Simulation summary

Ti4AlC2S in P-6m2, (11-20) surface, 7.8 Å film by r2SCAN → average nearest-neighbor distance ⟨d_NN⟩ 2.184 Å, slab thickness between the outermost nuclei 7.196 Å, shortest interatomic distance 2.012 Å
MgBeSe2 in P3m1, (11-20) surface, 5.8 Å film by PBE0@PBE → ionization potential (IP) 6.87 eV